Crystal	Symmetry	Case	Theory	Result
Ga3PAs2	-	(010) film, about 10 Å thick ({10-10} on the underlying hexagonal axes), with Sb for the outermost As	DFT-PBEsol	average nearest-neighbor distance 2.415 Å; thickness d from the bottommost to the topmost atom 9.010 Å; substituent–host nearest-neighbor distance in the film 2.542 Å
palladium(II) metaarsenate (11-20) surface	No. 162	4.9-Å-thick slab	DFT-r2SCAN	average nearest-neighbor distance 1.777 Å; slab thickness d between the centres of the outermost atoms 4.640 Å; smallest interatomic separation 1.690 Å